Calculated properties

We ran HSE06 ΔSCF on r2SCAN geometries on a complex of a gallium substitutional on silicon and an interstitial hydrogen atom in zinc blende Si<sub>0.5</sub>Ge<sub>0.5</sub> (an ordered alloy, charge 0, atom: Ge with 3 Si at 2.38 to 2.39 Å and 1 Ga at 2.39 Å, 2.4 Å from the defect) (remark: such values missed their lab check; one k-point can split like atoms by about 0.3 eV) and found that its Ge 2p core-level shift (CLS) referenced to the ideal bulk crystal is -0.27 eV. We ran DFT (LDA) on monoclinic P21/c ZrO<sub>2</sub> with 3.12% cation-site Sr doping and 1.56% of O sites vacant for charge compensation (on a (001) polar-phase template at 0% epitaxial strain, in its own energetically favored orientation, one Zr<sub>31</sub>SrO<sub>63</sub> quasirandom configuration) (remark: not checked against measurements) and found that its ε<sub>r</sub>^S (static, mean) is 19.4, its out-of-plane static dielectric constant (constant strain, long axis parallel to the film normal, twofold axis perpendicular to it) is 16.2, its mean optical dielectric constant is 5.26, its lowest principal clamped static permittivity ε^S is 16.0, its intermediate principal value of the clamped static dielectric tensor is 20.7 and its largest principal low-frequency dielectric constant, clamped (fixed strain) is 21.6. We ran PBEsol ΔSCF on r2SCAN+rVV10 geometries on a surface Si atom (bonded to 3 Si, and to F of the adsorbate; 2.0 Å below the adsorbate-free surface's top heavy atom) beside reacted BF3 (split into CH3BF2 (with CH3 from the slab, with no bond to the surface) and F (on Si)) on Si(111), with one CH3 on each top Si atom (coverage 0.87 per nm²) (remark: its lab check passed, but had no case like this; other products may be lower) and found that its BE(Si 2p3/2) relative to E<sub>vac</sub> of the surface prior to adsorption (single-line experimental calibration) is 104.29 eV and its E<sub>B</sub>(Si 2p3/2) − E<sub>B</sub>(substrate Si 2p3/2) is 1.09 eV. We ran LAK on r2SCAN geometries on an O atom (bonded to 1 In, 1 Ga and 1 Zn; 2.84 Å from the defect) at an O vacancy holding one H (charge -1; as H on metal; the missing O was bonded to 1 In, 1 Ga and 2 Zn; nearest metals Ga at 1.9 Å, Zn at 2.4 Å, Zn at 2.5 Å, In at 2.9 Å and Ga at 3.4 Å) in amorphous InGaZnO4 (cooled at 270 K/ps) (remark: such values missed their lab check; a learned potential made the glass; it may ionize in a larger cell; metals trap two of the electrons, and in HSE06 such forms are almost never as stable as charge +1) and found that its ¹⁷O quadrupolar coupling constant C_Q is 4.63 MHz. We ran CCSD(T)//ωB97X-D3(BJ) on gaseous MgH(OEt) (name: ethoxohydridomagnesium) (remark: not checked against measurements) and found that its IP_vert is 9.63 eV, its adiabatic ionization energy (AIE) is 9.14 eV, its adiabatic EA is 0.21 eV and its first VDE of the corresponding monoanion is 0.80 eV. We ran DFT-r2SCAN on a complex of an interstitial hydrogen atom and an interstitial hydrogen atom in anatase TiO<sub>2</sub> in I4<sub>1</sub>/amd (charge +2, C2h symmetry, local vibrational mode: the 3rd highest of 4, shared by the defect's H and H) and found that its harmonic frequency ω is 956 cm^-1. When an In atom (bonded to 6 O at 2.10 to 2.43 Å) (the lower in coupling of 2 such) in amorphous In-Ga-O with In:Ga = 2:1 (quenched, defect-free, sample ID 1) is calculated with DFT-r2SCAN (remark: such values missed their lab check, which had only other elements; a learned potential made the glass), the quadrupole coupling constant C_Q of ¹¹⁵In is -263 MHz and the electric-field-gradient (EFG) asymmetry η is 0.29. When the Zn(C<sub>2</sub>H<sub>5</sub>)F/Ir(111) adsorption system is calculated with detailed balance with unit sticking on optB88-vdW//rev-vdW-DF2 (remark: the same calculation in rev-vdW-DF2 missed its lab check on binding energies; some starts fell apart, so it may be short-lived), the base-10 logarithm of the desorption rate constant in s⁻¹ at 200 °C is 1.7, the base-10 logarithm of the desorption rate constant in s⁻¹ at 300 °C is 4.1 and the base-10 logarithm of the desorption rate constant in s⁻¹ at 400 °C is 5.8. We ran PBEsol on r2SCAN+rVV10 geometries on an unsupported (112) nanosheet comprising 8 cationic layers of t-Hf<sub>0.5</sub>Zr<sub>0.5</sub>O<sub>2</sub> (P42/nmc) (indexed using lattice parameters 3.6, 3.6 and 5.2 Å, Hf planes alternating with Zr planes, 3 additional peroxidic O per 37 Å² on each of the two surfaces) (remark: not checked against measurements; it may have no barrier to the lower form; only metastable) and found that its E<sub>surf</sub> (mean of both faces, relative to the crystal and free O2 at 0 K) is 1.88 J/m², its excess energy over the bulk monoclinic (P21/c) polymorph and free O<sub>2</sub> molecules at 0 K is 645.2 meV per cation and its size of the vacuum-level shift from one face to the other is 0.22 eV. When a Ga atom (bonded to 4 O; 2.98 Å from the defect) at an O vacancy (charge +2; the missing O was bonded to 1 Ga and 2 Zn; nearest metals Zn at 2.4 Å, Zn at 2.5 Å, Ga at 3.0 Å, Zn at 3.6 Å and Zn at 3.6 Å) in In-Ga-Zn oxide (amorphous, 1:1:2 metal atomic ratio) is calculated with DFT-r2SCAN (remark: such values missed their lab check; a learned potential made the glass), the ⁷¹Ga quadrupole coupling C_Q (eQV_zz/h) is 21.0 MHz and the electric-field-gradient (EFG) asymmetry η is 0.58. We ran harmonic transition-state theory on optB88-vdW//rev-vdW-DF2 on the reaction Ni(EtCp)* → Ni(cyclo[C(CHCH3)CHCHCHCH])* + H* on Ni-terminated δ-Ni2Si(100) (axes b < a < c) (remark: the same calculation in rev-vdW-DF2 missed its lab check on barriers; the barrier may be too low, as DFT didn't follow the whole path) and found that its log10 of the forward rate coefficient in s⁻¹ at 200 °C is 10.8, its log10 of the forward rate coefficient in s⁻¹ at 300 °C is 11.2, its log10 of the forward rate coefficient in s⁻¹ at 400 °C is 11.5 and its common logarithm of the rate constant of the back reaction in s⁻¹ per site, at 300 °C and unit coverages is 8.4. We ran rev-vdW-DF2 on splitting of Al(C<sub>2</sub>H<sub>5</sub>)F* into AlF* + C<sub>2</sub>H<sub>5</sub>* on the mixed aluminum/cobalt-terminated CoAl(110) surface (remark: this method puts whole depositions too far uphill) and found that its surface reaction energy ΔE, each adsorbate in its own cell is -0.23 eV.